Simulation summary

- ordered Mg0.5Zn0.5Se [No. 156], +1.6% biaxial (0001) strain at constant perpendicular cell length: HSE06@PBE computed smallest direct gap 2.507 eV
- ScGaO3 [R3c]: PET-OMAD-S (machine-learned potential) elastic constant C44 78.18 GPa